First-principles data

| crystal | space group | system | method | remark | result |
|---|---|---|---|---|---|
| NaZnO4 | P2/m | -0.75% uniaxial strain along [010] | DFT (LDA) | - | density of states within about 0.2 eV of the Fermi level 0.688 states/eV per atom; energy relative to the unstrained cell 0.039 meV/atom; uniaxial stress, positive in tension -0.582 GPa |
| trigonal In3NiCo2 | P-3m1 | - | PET-OMat-S (machine-learned potential) | - | bulk modulus 116 GPa |
| NbSeI2 | - | 2D sheet, -2.4% biaxial strain in its plane | PET-MAD-S 1.6 (machine-learned potential) | - | energy relative to the unstrained cell 9.920 meV/atom; mean in-plane stress, positive in tension -1.464 N/m |
| trigonal SnCdCu2O4 | P-3m1 | +1% biaxial strain in the (10-10) plane | MACE-MPA-0 (machine-learned potential) | - | energy relative to the unstrained cell 1.739 meV/atom; mean in-plane stress, positive in tension 1.839 GPa |
| KLaHf2O6 | Pmm2 | - | DFT-HSE06 | - | calculated smallest direct gap 5.360 eV |
| Ti3MoSi2C6 | C2 | -1% biaxial strain in the (001) plane | DFT-r2SCAN | - | lattice constant a 10.14 Å; lattice constant b 4.531 Å; lattice constant c 6.604 Å; density 4.224 g/cm³; mean distance to the nearest neighbour 1.938 Å; shortest distance from Mo to its first shell of neighbours 1.985 Å |
| D022 tantalum trialuminide | - | +2% uniaxial strain along [110] | AM05 | - | density of states within about 0.2 eV of the Fermi level 0.164 states/eV per atom; mean Fermi velocity 3.428 10⁵ m/s |
| orthorhombic CoIrRuTa | Pmmm | - | DFT-PBEsol | - | volume 14 Å³ per atom |
| half-Heusler TiCoSb | F-43m | -2.4% uniaxial strain along [110] | DFT-PBEsol | - | static dielectric constant 30 |
| monoclinic ordered Sn0.5Ge0.5 | C2/m | +4.5% biaxial strain in the (010) plane | DFT-PBEsol | - | lowest optical phonon at the zone centre (negative if imaginary) 41.78 cm⁻¹ |
| tetragonal IrSrBaO4 | I4mm | -1.2% biaxial strain in the (001) plane | DFT-PBEsol | - | volume 14 Å³ per atom |
| tetragonal CuK2Cl4 | P4/mmm | - | DFT-r2SCAN | not the ground state | density 2.296 g/cm³; mean distance to the nearest neighbour 2.549 Å; lattice constant a 7.111 Å; lattice constant c 4.054 Å; mean distance from the Cu site to its 4 nearest neighbours 2.273 Å |
| monoclinic Nb2Ta2CN3 | Cm | - | DFT-r2SCAN | - | formation energy -1.0 eV per atom |
| K2PO3F | Pnma | +2.4% uniaxial strain along [100] | HSE06@PBE | - | calculated band gap 6.4 eV |
| MgCd2Te3 | P3m1 | - | DFT-PBEsol | - | mean electron effective mass 0.09 electron masses |
| tetragonal Al2LuLaO6 | I-42m | - | WC | doubtful: it includes the strain energy of another functional's geometry | formation energy -3.3 eV per atom |
| trigonal AlGa2As2Sb | P3m1 | - | DFT-PBE | without LO-TO splitting | highest zone-center phonon frequency 342 cm⁻¹ |
| cubic MoTi | Pm-3m | - | DFT-r2SCAN | - | density of states within about 0.2 eV of the Fermi level 1.728 states/eV per atom; mean Fermi velocity 4.232 10⁵ m/s |
| tetragonal ordered Zr0.5Ti0.5O2 | P-4m2 | at 20 GPa | DFT-PBEsol | doubtful | mean electron effective mass 0.88 electron masses |
| orthorhombic Ti2PbBaO6 | Pmm2 | - | MACE-MPA-0 (machine-learned potential) | doubtful: it relaxed to a cell whose proportions differ from the given one's by over 8% | volume 14 Å³ per atom |
| MgAgAs-type PtTiGe | - | +1% biaxial strain in the (111) plane | DFT-r2SCAN | - | volume 18 Å³ per atom |
| cubic Ca3CTe | Pm-3m | -0.75% uniaxial strain along [001] | DFT-PBEsol | - | volume 24 Å³ per atom |
| FePtPd6 | Cmcm | - | PET-OMat-S (machine-learned potential) | - | shear modulus (Hill average) 54.59 GPa; Young's modulus (Hill average) 143.8 GPa; Poisson's ratio (Hill average) 0.317; longitudinal speed of sound in a polycrystal 4.070 km/s; transverse speed of sound in a polycrystal 2.105 km/s; elastic Debye temperature 284.6 K |
| rhombohedral NbTaLiNaO6 | R3 | - | mBJ | - | calculated smallest direct gap 4.082 eV |